Simulation summary

With PBE, we obtain for Mg$_4$Si$_3$GeN$_8$ (P1) a volumetric mass density of 3.394 g/cm³, a mean nearest-neighbor separation of 1.849 Å, an a-axis length of 5.084 Å, a unit-cell edge length b of 5.379 Å, a lattice constant c of 6.550 Å and a mean Ge–neighbor distance (4 nearest neighbors) of 1.881 Å.

With PBEsol, we obtain for Y$_2$Bi$_3$SbO$_8$Br$_2$ (I4mm) a volumetric mass density of 7.550 g/cm³, a mean nearest-neighbor separation of 2.354 Å, an a-axis length of 5.431 Å, a lattice constant c of 18.11 Å, a mean Bi–neighbor distance (4 nearest neighbors) of 2.241 Å and a mean Sb–neighbor distance (4 nearest neighbors) of 2.125 Å.

With PBE+D3(BJ), we obtain for CaPbI$_4$ (P2/m) a volumetric mass density of 5.133 g/cm³, a mean nearest-neighbor separation of 3.145 Å, a mean Pb–neighbor distance (6 nearest neighbors) of 3.230 Å and a mean Ca–neighbor distance (6 nearest neighbors) of 3.129 Å.

Calculations on ScAlN2 (C2/m) with r2SCAN yield a volumetric mass density of 4.156 g/cm³, a mean nearest-neighbor separation of 2.108 Å, an a-axis length of 15.78 Å, a unit-cell edge length b of 3.036 Å, a lattice constant c of 5.295 Å and an angle β between the conventional lattice vectors a and c of 109.2 deg.